{"formula": "In3Al4As4Sb3", "sg": "Cm, no. 8", "case": "neutral In(Sb) defect (site 1 of 3), 42-atom supercell, referenced to the pure elements", "xc": "optB86b-vdW", "remark": "doubtful: it includes the strain energy of another functional's geometry", "formation energy [eV]": 1.89}
{"formula": "(010)-oriented ordered Ga0.8Al0.2P0.6Sb0.4 surface", "sg": "Cm, no. 8", "case": "6.1 Å slab", "xc": "r2SCAN", "surface energy [J/m2]": 0.75}
{"formula": "Pt2ZnSi2", "sg": "C2/m, no. 12", "case": "Ge(Si) defect, x_Ge = 12.5%", "xc": "SOGGA11", "density of states within about 0.4 eV of the Fermi level [states/eV per atom]": 0.278}
{"formula": "BaSrPbV2O8", "sg": "R3m, no. 160", "xc": "PBEsol", "mean electron effective mass [m_e]": 1.04}
{"formula": "Hf5Ta2C7", "sg": "C2/m", "case": "B substituting for C (site 4 of 4), 1 in 21", "xc": "r2SCAN", "substitution energy [eV]": 1.22}
{"formula": "Mg2Cu4Si2S2SbTe5", "sg": "P1, no. 1", "case": "intermediate defect pair", "xc": "r2SCAN+D4+SOC", "remark": "doubtful: it includes the strain energy of another functional's geometry", "interaction energy of the pair (negative for attraction) [eV]": -0.022}
{"formula": "(010)-oriented ordered NbNiGe0.5Si0.5 surface", "sg": "Pmc21, no. 26", "case": "14.2 Å slab", "xc": "HSE12", "work function [eV]": 4.14}
{"formula": "Ta3WMn2", "case": "(101) slab, approximately 12 Å thick, {310} in cubic notation, with chromium replacing the outermost manganese", "xc": "HSE06", "density of states within about 0.2 eV of the Fermi level [states/eV per atom]": 0.418, "spin polarisation near the Fermi level [%]": 17.33, "largest spin moment on one atom [μB]": 3.441}
{"formula": "YNi2Cu", "sg": "R-3m, no. 166", "xc": "HSE06", "remark": "doubtful: it includes the strain energy of another functional's geometry", "formation energy [eV/atom]": -0.24}
{"formula": "SrZn3Ga", "sg": "I4mm, no. 107", "case": "neutral Va(Ga) defect, 25 atoms per supercell", "xc": "r2SCAN", "density of states within about 0.4 eV of the Fermi level [states/eV per atom]": 0.420}
{"formula": "(100)-oriented Pd2Au6Al surface", "sg": "C2/m, no. 12", "case": "7.0 Å slab", "xc": "HSE06", "theoretical band gap [eV]": 0.00}
{"formula": "TiNb5Ge2", "sg": "Amm2, no. 38", "xc": "PBEsol", "volume [Å³/atom]": 16.5}
{"formula": "ordered CdSe0.25S0.75", "sg": "Amm2, no. 38", "xc": "PBEsol", "volume [Å³/atom]": 27.0}
{"formula": "Cr5Co", "sg": "Cmmm, no. 65", "xc": "MACE-MPA-0 (machine-learned potential)", "bulk modulus [GPa]": 171}
{"formula": "TiTaMo3", "sg": "Fmm2", "case": "(010) surface, 6.8 Å film", "xc": "r2SCAN+SOC", "remark": "doubtful: the average over energy may be far from the value at the Fermi level itself, and can even change the other way", "density of states within about 0.2 eV of the Fermi level [states/eV per atom]": 1.076}
{"formula": "WPdNi6", "sg": "P4/mmm, no. 123", "xc": "HSE06", "density of states within about 0.4 eV of the Fermi level [states/eV per atom]": 0.382}